At the transition-state theory on HSE06-D3(BJ)//r2SCAN+rVV10 level, bis(ethylcyclopentadienyl)ruthenium adsorbed on a full inhibitor layer of (dimethylamino)dimethyl(octyl)silane (bound by SiMe2(nOct)(NMe2) + H* → SiC10H23* + C2H7N; 0.7 per nm²) on methylated amorphous SiO2 with 2.8 × 10¹⁴ Si-CH3/cm² and 1.4 × 10¹⁴ OH/cm² (SiOCH model) (1.45 nm² periodic slab, gas held at 10 Pa) (remark: not checked against measurements; one patch of a glass that a learned potential made; the slab may have a lower form; with estimated vibrations) shows a log10 of the equilibrium fractional coverage by the intact molecule at 250 °C, ignoring reactions of -8.1.
At the PBEsol on r2SCAN+rVV10 geometries level, TiO2 (anatase, 8 f.u.) with Ti partially replaced by 1 Mg and 1 W (lowest-energy arrangement identified, zero stress, space group P-42m, ideal anatase cell setting with a ≤ b) (remark: this method missed its lab check) shows a high-frequency dielectric constant along a of 6.22, a clamped-ion permittivity along the b axis of 6.22 and an ε∞ along c of 5.77.
At the harmonic transition-state theory on optB88-vdW//rev-vdW-DF2 level, the elementary step Al(Me-amd)(C2H5)2* → Al(C2H5)2* + Me-amd* on the Al/Rh-terminated RhAl (110) facet (Me-amd: N,N'-dimethylacetamidinate) (remark: the same calculation in rev-vdW-DF2 missed its lab check on barriers; only an estimate, as no saddle converged) shows a decadic logarithm of the forward rate coefficient in s⁻¹ at 200 °C of 11.1, a decadic logarithm of the forward rate coefficient in s⁻¹ at 300 °C of 11.3, a decadic logarithm of the forward rate coefficient in s⁻¹ at 400 °C of 11.6, a log10 of the reverse rate constant in s⁻¹ at 300 °C, per site at unit coverages of 12.3 and a log10 of the reactive uptake coefficient per gas-surface collision at T = 300 °C of 0.0.
According to HISS, V_O–2H complex in low-density a-InGaZnO4 (5.53 g/cm³) (EF = E_CBM, μ referenced to ½O2 and ½H2) (remark: a learned potential made the glass; not checked against measurements) has a site-to-site variation (standard deviation) of ΔHf for the defect with charge +2 of 0.47 eV and a site-to-site variation (standard deviation) of ΔHf for the defect with charge 0 of 0.44 eV.
According to harmonic transition-state theory on RPBE//rev-vdW-DF2, the reaction Ru(C2H5)Cp(CO)2* → RuCp(CO)2* + C2H5* on Ru(0001) precovered with 3.1 C2H5 per nm² (simulation cell of 1.59 nm² in the surface plane) (remark: the barrier may be too high, as the path starts above the reactants' lowest state; may be too fast, as any rise to the separated fragments isn't counted; the reactant is unbound in this method, so this means little) has a decadic logarithm of the forward rate coefficient in s⁻¹ at 200 °C of 4.5, a decadic logarithm of the forward rate coefficient in s⁻¹ at 300 °C of 6.1 and a decadic logarithm of the forward rate coefficient in s⁻¹ at 400 °C of 7.2.
According to DD-r2SCAN, Re substituting for In in bixbyite indium sesquioxide (energetically preferred configuration in each charge state) (remark: the supercell may bias an open shell's anisotropy; not checked against measurements) has a diagonal component of the isotropic elastic dipole tensor, P11 = P22 = P33 (charge state +1, EF at VBM, positive for lattice expansion) of -4.4 eV.
According to r2SCAN meta-GGA, an O atom (bonded to 3 In and 1 Zn; 2.62 Å from the defect) at an O vacancy (charge +2; the missing O was bonded to 2 In and 2 Zn; nearest metals Zn at 2.1 Å, In at 2.4 Å, In at 2.5 Å, Zn at 2.5 Å and In at 3.2 Å) in amorphous In-Ga-Zn oxide (In:Ga:Zn = 3:1:2) (remark: such values missed their lab check; a learned potential made the glass) has a C_Q(¹⁷O) of -3.71 MHz and a quadrupolar asymmetry of 0.46.
According to r2SCAN ΔSCF on r2SCAN+rVV10 geometries, a surface O atom (bonded to 5 Mg, and to Si of the adsorbate; 0.2 Å above the adsorbate-free surface's top heavy atom) beside intact adsorbed SiF4 on bare MgO (100) substrate (adsorbed at an areal density of 0.71/nm²) (remark: its lab check passed, but had no case like this) has a BE(O 1s) relative to E_vac of the surface prior to adsorption (single-line experimental calibration) of 536.33 eV, a ΔBE(O 1s) vs. the substrate peak of 2.46 eV, an initial-state O 1s chemical shift referenced to the substrate signal of 1.97 eV and a final-state relaxation term in BE(O 1s) − BE(substrate O 1s) of 0.49 eV.
According to PBEsol ΔSCF on r2SCAN+rVV10 geometries, a surface Si atom (bonded to 3 Si, and to Al of the adsorbate; level with the adsorbate-free surface's top heavy atom) beside the adsorbed product of the step Si-H* + AlMe3 → Si-AlMe2* + CH4 on 2×1-reconstructed Si(100) slab with both atoms of every dimer singly H-terminated (adsorbed at an areal density of 0.85/nm²) (remark: its lab check passed, but had no case like this; the product may have lower forms) has a BE(Si 2p3/2) relative to E_vac of the surface prior to adsorption (single-line experimental calibration) of 103.81 eV and a ΔBE(Si 2p3/2) vs. the substrate peak of -0.18 eV.
According to LAK on r2SCAN geometries, an O atom (bonded to 4 In; 3.91 Å from the defect) at an O vacancy holding one H (charge +1; as H on metal; the missing O was bonded to 3 In and 1 Ga; nearest metals Ga at 1.8 Å, In at 2.2 Å, In at 2.3 Å, In at 2.3 Å and In at 3.4 Å) in amorphous oxide with a metal composition of In:Ga:Zn = 5:1:3 (remark: such values missed their lab check; a learned potential made the glass) has a C_Q(¹⁷O) of 2.54 MHz.
According to RPBE on r2SCAN+rVV10 geometries, the Pt(001)/P4mm-PbTiO3(001)/Pt(001) junction in short circuit (17 cation planes thick, ending in PbO, fcc Pt strained to fit the film, abrupt single-domain model, with Sr in place of all the outermost cations at its top interface, at the top electrode) (remark: the same calculation in r2SCAN+rVV10 missed its lab check; carriers spilled into the film in r2SCAN+rVV10, so barriers and fields reflect a pinned band edge, not the interface; includes any change in the interface's bonding) has an n-type SBH difference between polarization states (away from minus toward the electrode) of 1.68 eV.
At the DFT (PBEsol) level, rutile TiO2 with 2 Gd for Ti and 1 O vacancy in 16 formula units (lowest arrangement found, stress-free, space group P1, the ideal rutile cell's axes a ≤ b) (remark: the same calculation in r2SCAN+rVV10 missed its lab check; the rutile cell is partly reconstructed; the rutile cell can't hold a distortion that may lower it; the cell is polar, so this may be a frozen ferroelectric's response; undoped rutile TiO2 comes out much too soft) shows an a-axis soft-mode frequency of 43 cm⁻¹, a b-axis soft-mode frequency of 43 cm⁻¹, a soft TO mode frequency for E ∥ c of 58 cm⁻¹, a proportion of the ionic dielectric response along a arising from the soft phonon of 0.11, a soft-mode fraction of the ionic dielectric tensor component ε_ion,bb of 0.10 and a soft-mode fraction of the ionic dielectric constant along c of 0.19.